Simulation summary

Q: What does DFT-r2SCAN give for a Ga atom (bonded to 4 O; 3.55 Å from the defect) at an O vacancy holding one H (charge +1; as H on metal; the missing O was bonded to 2 In and 2 Zn; nearest metals In at 2.0 Å, Zn at 2.2 Å, Zn at 2.2 Å, In at 2.6 Å and Zn at 3.2 Å) in amorphous InGaZnO4 (remark: such values missed their lab check; a learned potential made the glass)?
A: The gallium-71 quadrupolar coupling C_Q is 8.2 MHz and the asymmetry ηQ of the quadrupole coupling tensor is 0.34.

Q: What does HSE06 on r²SCAN geometries give for a Ga atom (neighbours O at 1.83, 1.88 and 1.88 Å; H at 1.52 Å; nearest metal Ga at 3.03 Å; 1.52 Å from the defect) at interstitial H (charge -1; as H on metal; nearest metals Ga at 1.5 Å, Ga at 2.9 Å, Ga at 2.9 Å, Ga at 3.0 Å and Ga at 3.0 Å) in amorphous Ga2O3 (remark: such values missed their lab check; a learned potential made the glass; usually not the lowest form at this charge; includes a lasting rearrangement of the glass)?
A: The gallium-71 quadrupolar coupling C_Q is -29.6 MHz and the asymmetry ηQ of the quadrupole coupling tensor is 0.10.

Task: estimate the HSE06 on r²SCAN geometries result for a Ga atom (bonded to 4 O; 3.24 Å from the defect) at an O vacancy (charge 0; the missing O was bonded to 1 In, 2 Ga and 1 Zn; nearest metals Ga at 1.6 Å, In at 1.6 Å, Zn at 1.9 Å, Ga at 3.2 Å and Ga at 3.2 Å) in amorphous oxide with a metal composition of In:Ga:Zn = 1:2:1 (remark: such values missed their lab check; a learned potential made the glass; includes a lasting rearrangement of the glass).
Answer: gallium-71 quadrupolar coupling C_Q 15.5 MHz

Task: estimate the LAK on r²SCAN geometries result for a Ga atom (bonded to 4 O at 1.84 to 1.94 Å) in amorphous In-Ga-Zn oxide (In:Ga:Zn = 1:3:2) (defect-free, quenched sample 3) (remark: such values missed their lab check; a learned potential made the glass).
Answer: gallium-71 quadrupolar coupling C_Q 33.0 MHz

Q: What does LAK on r²SCAN geometries give for a Ga atom (bonded to 4 O; 3.49 Å from the defect) at interstitial H (charge +1; as a hydroxyl; nearest metals In at 2.6 Å, In at 2.7 Å, Zn at 2.9 Å, In at 3.2 Å and In at 3.3 Å) in amorphous oxide with a metal composition of In:Ga:Zn = 4:2:3 (remark: such values missed their lab check; a learned potential made the glass)?
A: The gallium-71 quadrupolar coupling C_Q is 16.7 MHz.

Task: estimate the LAK on r²SCAN geometries result for a Ga atom (bonded to 4 O; 3.57 Å from the defect) at an O vacancy holding one H (charge -1; as H on metal; the missing O was bonded to 1 Ga and 2 Zn; nearest metals Zn at 1.8 Å, Zn at 2.1 Å, Zn at 2.7 Å, Zn at 2.7 Å and Ga at 2.9 Å) in amorphous gallium-zinc oxide (1:5 Ga:Zn) (remark: such values missed their lab check; a learned potential made the glass; metals trap two of the electrons, and in HSE06 such forms are almost never as stable as charge +1).
Answer: gallium-71 quadrupolar coupling C_Q 10.7 MHz

Task: estimate the HSE06 on r²SCAN geometries result for a Ga atom (bonded to 5 O at 1.88 to 2.01 Å) (the lower in coupling of 2 such) in amorphous gallium-zinc oxide (5:1 Ga:Zn) (sample 1, generated by quenching, no defect introduced) (remark: such values missed their lab check; a learned potential made the glass).
Answer: gallium-71 quadrupolar coupling C_Q -17.1 MHz

Q: What does LAK on r²SCAN geometries give for a Ga atom (bonded to 5 O at 1.85 to 2.07 Å) (the higher in coupling of 2 such) in amorphous indium-gallium oxide (1:5 In:Ga) (sample 1, generated by quenching, no defect introduced) (remark: such values missed their lab check; a learned potential made the glass)?
A: The gallium-71 quadrupolar coupling C_Q is -21.6 MHz.